We ran r2SCAN on Lu17Al6TaO36 (P1) and found that its shear modulus is 77 GPa and its Young's modulus is 202 GPa.
We ran r2SCAN on Hg15Cd16MoO16Se16 (P1) and found that its formation energy is -0.6 eV/atom.